Compound  Symmetry  System  Method  Remark  Result
reaction Mo(acac)3(g) + 9/2 O2(g) → Mo(s) + 15 CO(g) + 21/2 H2(g)  -  acac: acetylacetonate  RPBE//rev-vdW-DF2  this method missed its lab check, putting depositions too far uphill  electronic reaction energy 1.21 eV; reaction free energy with each gas at 1 bar (200 °C) -15.38 eV; reaction free energy with each gas at 1 bar (300 °C) -18.24 eV; reaction free energy with each gas at 1 bar (400 °C) -21.10 eV
CoCp2 adsorbed on Ru(0001), with a quarter layer of O in hcp hollows (2×2)  -  non-dissociative adsorption, θ = 0.99 nm⁻²  rev-vdW-DF2  -  shortest bond from adsorbate C to surface Ru 2.27 Å
polar orthorhombic (Pca21) HfO2 with Ce on 12.5% of the cation sites, with the dopants filling adjacent cation planes in turn, normal to the polar phase's a axis  -  stress-free, Hf28Ce4O64 cell  r2SCAN+rVV10  not checked against measurements  Hill bulk modulus 214 GPa; Hill shear modulus 110 GPa
polar orthorhombic (Pca2_1) HfO<sub>2</sub>, La on 6.25% of cation sites, Y on 6.25% of cation sites, compensating O vacancies on 3.12% of O sites  -  stress-free, one Hf<sub>28</sub>La<sub>2</sub>Y<sub>2</sub>O<sub>62</sub> SQS, homogeneous ferroelectric reversal, oxygen shifting across the cation planes via the Pbcm phase  r2SCAN+rVV10  -  mean travel of the anions relative to the cations 0.774 Å; effective charge of an anion over its travel -2.02 e
atomic N adsorbed on W(110), with half a layer of O in threefold hollows (2×1)  -  coverage 0.88 per nm²  RPBE  not checked against measurements; a bond of the surface opens  adsorption energy (negative if bound) -5.96 eV; adsorption energy (against half a free N2 molecule) -0.89 eV
amorphous MoO3 with 4.1 OH per nm² (a model of molybdenum's native oxide)  -  reaction [C6H5N]H* + Hf(NMe2)4 → [C6H5N]Hf(NMe2)3* + HNMe2 (Hf(NMe2)4 = tetrakis(dimethylamido)hafnium) at a full inhibitor layer of aniline (bound by aniline + OH* → C6H6N* + H2O; 2.7 per nm²), less one molecule per cell,, 1.46 nm² cell  optB88-vdW//r2SCAN+rVV10  not checked against measurements; a higher saddle may lie on the way; a structure isn't fully relaxed; from a constrained structure, not a true saddle; its electronic state is in doubt; one patch of a glass that a learned potential made  transition-state energy (relative to the separated reactants) -0.76 eV; activation barrier (from the adsorbed state) 1.18 eV
zinc-blende InAs  #216  Bi dopant on an In site (BiIn)  HSE06  -  distance from the Bi atom to its nearest neighbour, As (charge +2) 2.72 Å; displacement of the Bi atom from the lattice site (charge +2) 0.04 Å
TiO<sub>2</sub>/GeO<sub>2</sub> superlattice (rutile phase, (110) stacking)  -  2/1 cation-layer stacking, stress-free  LDA  not checked against measurements  energy relative to 0.667 rutile TiO2 + 0.333 rutile GeO2 21.5 meV per formula unit
Σ35 (513)[11-2] symmetric tilt grain boundary in fluorite NiSi2  -  -  r²SCAN  not checked against measurements; a lower structure may exist  grain boundary energy 0.938 J/m²; excess volume per area 0.23 Å
Br–Ir pair (neutral atoms, isolated)  -  lowest-energy electronic solution found, vs. two non-interacting atoms  scalar-relativistic MP2  not checked against measurements; lacks spin-orbit coupling, which matters here  interaction energy (1.1 Å apart) 133.7 eV; interaction energy (1.2 Å apart) 82.38 eV; interaction energy (1.3 Å apart) 50.34 eV; interaction energy (1.4 Å apart) 30.09 eV; interaction energy (1.5 Å apart) 17.20 eV; interaction energy (1.6 Å apart) 9.012 eV
Si-I  -  C-vacancy complex (VSi–CSi), charge -1, spin 1/2, about Cs symmetry, nucleus: Si with 4 Si at 2.36 Å, 3.8 Å from the atom with the most spin  PBEsol on HSE06 geometries  -  net spin on the atom (in its Voronoi cell) 0.035 electrons
gaseous Ni(O2CH)⁺  -  triplet, cation of: (formato)nickel  ωB97X-D3(BJ)  -  zero-point energy 0.653 eV; lowest harmonic wavenumber 362 cm-1; highest harmonic wavenumber 3179 cm-1
gaseous AuBr3  -  name: gold tribromide  ωB97M-V without VV10//ωB97X-D3(BJ)  not checked against measurements  mean static electronic polarizability 17.1 Å³
bare noncrystalline Al<sub>2</sub>O<sub>3</sub>  -  HfCl4 adsorbed on a full inhibitor layer of (dimethylamino)trimethylsilane (bound by SiMe3(NMe2) → SiC4H12N* + CH3*; 0.9 per nm²), supercell area of 1.11 nm²  transition-state theory on r2SCAN+rVV10  not checked against measurements; one patch of a glass that a learned potential made; with estimated vibrations  Arrhenius activation energy of molecular desorption (250 °C) 2.37 eV; log10 of the prefactor of molecular desorption in s⁻¹ (250 °C) 18.7; log10 of the rate constant of molecular desorption in s⁻¹ (150 °C) -9.6; log10 of the rate constant of molecular desorption in s⁻¹ (250 °C) -4.2; log10 of the rate constant of molecular desorption in s⁻¹ (350 °C) -0.5
B out-diffusion at the Rh(111) surface  -  initial state: most stable subsurface site down to 2.15 Å, final state: most stable surface site, 1.8 B atoms nm⁻²  rev-vdW-DF2  not checked against measurements  overall barrier (without zero-point energy) 1.54 eV; zero-point correction to the barrier -0.03 eV; rate prefactor (300 °C) 8.9e+12 s⁻¹
hydroxylated α-cristobalite SiO<sub>2</sub>(101) (single silanols, 4.9 OH/nm²)  -  reaction O-TaCl4* + H → O-TaCl3* + HCl (ligand's removal by a hydrogen atom; following O-H* + TaCl5 → O-TaCl4* + HCl; the grafted Ta is bonded to one O and one OH of the surface), simulation cell of area 1.63 nm²  transition-state theory on HSE06-D3(BJ)//r2SCAN+rVV10  not checked against measurements  log10 of the rate of crossing the barrier in s⁻¹ (from the gas at 1 Torr, per free site, 100 °C) 3.5; log10 of the rate of crossing the barrier in s⁻¹ (from the gas at 1 Torr, per free site, 200 °C) 3.9; log10 of the rate of crossing the barrier in s⁻¹ (from the gas at 1 Torr, per free site, 300 °C) 4.2; log10 of the rate of crossing the barrier in s⁻¹ (from the gas at 1 Torr, per free site, 400 °C) 4.4
freestanding (101)-oriented rutile SnO<sub>2</sub> (P42/mnm) film 6 cation layers thick  -  2 N substituted for 3 O, 1× per 27 Å² surface cell on each side  r2SCAN+rVV10  not checked against measurements; the k-mesh can miss a band edge  ionisation energy (mean of both faces) 6.80 eV; electron affinity (mean of both faces) 5.54 eV; calculated band gap (counting any surface states) 1.3 eV
Cu(100) with Pb on 1/4 of the lattice sites of the first layer  -  -  GGA-PBEsol  the added element's arrangement is assumed  work function 4.1 eV
amorphous InGaZnO4 (cooled at 3 K/ps)  -  O atom (bonded to 1 In, 1 Ga and 1 Zn; 2.91 Å from the defect) at interstitial H (charge -1; as H on metal; nearest metals Zn at 1.7 Å, In at 2.0 Å, Ga at 2.4 Å, Zn at 3.0 Å and Ga at 3.1 Å)  HSE06 on r2SCAN geometries  such values missed their lab check; a learned potential made the glass; usually not the lowest form at this charge  quadrupole coupling C_Q of ¹⁷O 5.53 MHz
cubic rocksalt (B1) GaN with calcium and hafnium substituting 16.7% and 16.7% of the cations, respectively  -  cell and ions relaxed to zero stress, single Ga<sub>32</sub>Ca<sub>8</sub>Hf<sub>8</sub>N<sub>48</sub> SQS cell  r2SCAN+rVV10  -  mean Bader charge of Ga 1.62 e; mean Bader charge of Hf 2.43 e; mean Bader charge of Ca 1.47 e; mean Bader charge of N -1.73 e
transition state for H diffusion into Al/Ir-terminated IrAl(110)  -  adsorbed hydrogen at 9.8 atoms per nm² (5 per cell), only the most loosely bound atom going subsurface, between its most favorable sites on the surface and at most 2.15 Å below it  rev-vdW-DF2  the saddle leads to a state with another adatom moved  vibrational frequency of H in the fixed host (lower of two modes across the path) 1162 cm⁻¹; vibrational frequency of H in the fixed host (higher of two modes across the path) 1173 cm⁻¹
HfO<sub>2</sub>:In (Pca2₁, 18.8% cation-site substitution, 4.69% of O sites vacant for charge balance)  -  zero external stress, one special quasi-random Hf<sub>26</sub>In<sub>6</sub>O<sub>61</sub> cell, domain-wall-free switching with interchange of the spacer and polar layers  r2SCAN+rVV10  -  volume per cation site (at the transition state) 33.54 Å³; calculated band gap (at the transition state) 3.4 eV
aqueous hydrolysis of the silicon model compound Si(SiH<sub>3</sub>)<sub>2</sub>(OH)-SiH<sub>3</sub> at the Si-Si bond  -  direct reaction in pure water with no adduct, 3 more waters included explicitly, alternative to the lowest route found  ωB97M-V/C-PCM//B3LYP-D4  this method missed its lab check  Gibbs energy barrier at 25 °C (largest rise from the reactants or any minimum reached first) 118.9 kJ/mol
3C-SiC  -  Ti dopant on a C site (TiC)  r²SCAN  -  distance from the Ti atom to its nearest neighbour, C (charge +3) 2.05 Å; displacement of the Ti atom from the lattice site (charge +3) 1.45 Å; distance from the Ti atom to its nearest neighbour, C (charge +2) 2.09 Å; displacement of the Ti atom from the lattice site (charge +2) 1.40 Å; distance from the Ti atom to its nearest neighbour, C (charge +1) 2.08 Å; displacement of the Ti atom from the lattice site (charge +1) 1.42 Å